First-principles data

1. HZO in Pc, #7, La dopant on a Hf site paired with an O monovacancy, polar orthorhombic phase, Hf and Zr in alternate (001) planes, charge 0, spin 1/2, on the O site with 2 Hf and 1 Zr at a mean 2.11 Å, about C1 symmetry, nucleus: Zr with 7 O at 2.04 to 2.27 Å, 3.53 Å from the atom with the most spin: PBEsol on HSE06 geometries ⁹¹Zr quadrupole coupling constant C_Q 21.3 MHz, net unpaired spin inside the atomic Voronoi polyhedron 0.010 electrons
2. baddeleyite (zirconia), Y dopant on a Zr site paired with an O monovacancy, charge 0, spin 1/2, on the O site with 3 Zr at a mean 2.09 Å, about C1 symmetry, nucleus: Zr with 6 O at 2.04 to 2.26 Å, with the most spin: HSE (remark: not checked against measurements) ⁹¹Zr quadrupole coupling constant C_Q -50.0 MHz, quadrupole asymmetry parameter 0.50